formula; case; method; remark; result
sapphire (Al2O3); H_i–C_O center, net spin 0 μB at charge +1 and 1 μB at charge 0; HISS; -; "ΔQ in the one-dimensional configuration coordinate diagram (+1/0) 3.77 amu^½ Å; maximum displacement of any atom between the q = +1 and q = 0 geometries 0.69 Å"
monoclinic HfO2; Sn_Hf–C_O center, on the O site with 3 Hf neighbours at a mean 2.08 Å, net spin 1 μB at charge +3 and 0 μB at charge +2; HISS; "it has rearranged away from the named sites; one charge is never the lowest (negative U)"; "ΔQ in the one-dimensional configuration coordinate diagram (+3/+2) 2.58 amu^½ Å; maximum displacement of any atom between the q = +3 and q = +2 geometries 0.28 Å"